[RPBE] diffusion of the Si self-interstitial along the coincidence interface of tetragonal WSi2(110) with Ta-terminated WC-type TaN(0001), surface cell ratio 4:9, misorientation 0.2°, ε1 = 3.1% and ε2 = 2.3% in TaN (remark: the same calculation in r2SCAN missed its lab check; an idealized interface): ΔE_m ([-111]) = 0.99 eV, migration energy in the plane, orthogonal to [-111] = 1.00 eV, migration barrier along the easiest direction, referenced to bulk = 0.58 eV, migration barrier in the easiest direction minus the bulk's, plus the segregation energy = -2.54 eV
[HSE06-D3(BJ)//r2SCAN+rVV10] H-covered Si(110), reaction H* + H* → H2(g) (recombinative desorption) at two top atoms that surface each other across a trough (Si-H and Ge-H), 1.25 nm² cell (remark: r2SCAN+rVV10 missed its lab check on barriers): activation barrier = 2.10 eV, E_b,rev referenced to the adsorbed products = 0.09 eV
[r2SCAN+rVV10] SiH3Cl on clean NiSi(010) (Pnma setting, b the shortest axis), molecular adsorption, coverage 0.89 nm⁻² (remark: not checked against measurements; partly dissociated, with a bond stretched by over 18%; the thin slab distorts; the surface is metastable, as it has a lower form; at best metastable, as a reacted form is lower in r2SCAN+rVV10): ΔE_ads (negative means binding) = -1.23 eV
[r2SCAN+rVV10] clean, stepped (001) surface of silicon (2×1, SB steps, rebonded edge), reaction PH3(g) → PH2* + H* (dissociative adsorption) at two neighbouring rebonded atoms at a step's foot (bare Si and bare Si), periodic surface cell, 4.73 nm² (remark: not checked against measurements; other bonds change too; the steps were kept buckled, though a level form with spins is lower in some methods): adsorption energy prior to reaction, negative for binding = -1.35 eV
[r2SCAN+rVV10] OH-covered wurtzite CoO(0001) (5.7 bridging OH/nm²) as a model for the native oxide on Co, reaction [C2H3O2]* + Hf(NMe2)4 → NMe2* + [C2H3O2]Hf(NMe2)3* (Hf(NMe2)4 = tetrakis(dimethylamido)hafnium) at a full inhibitor layer of acetic acid (bound by AcOH + OH* → C2H3O2* + H2O; 5.7 per nm²), less one molecule per cell,, simulation cell cross-section 1.40 nm² (remark: not checked against measurements; other bonds change too; the top may be a constrained point on the way into the layer): apparent activation energy relative to the separated reactants = 1.05 eV
[ωB97M-V//PBE0-D3(BJ)] gas-phase reaction Pd(PF3)4 → Pd(PF3)3 + PF3 (remark: not checked against measurements): reaction enthalpy for bond cleavage at 298 K = 78.8 kJ mol⁻¹, ΔG_r at 298 K and 1 bar = 15 kJ mol⁻¹, ΔG_r at 500 K and 1 bar = -30 kJ mol⁻¹, ΔG_r at 700 K and 1 bar = -75 kJ mol⁻¹
[HSE06-D3//r2SCAN+rVV10] EtCOOH adsorbed on β-Si3N4(0001) with 6.0 F and 6.0 NH per nm², molecular adsorption, coverage 0.67 nm⁻² (remark: not checked against measurements): ΔE_ads (negative means binding) = -0.72 eV
[rev-vdW-DF2 with HSE06 band edges] tetragonal GeSi3 (#115), Co_Si, ordered alloy, Wyckoff 1c, site coordination 4 Si, d_avg = 2.36 Å, all Δμ = 0 vs. the pure elements (remark: not checked against measurements): formation energy ΔE_f with the Fermi level at the center of the bandgap = 1.48 eV, equilibrium charge state for a mid-gap Fermi level = 0.00 e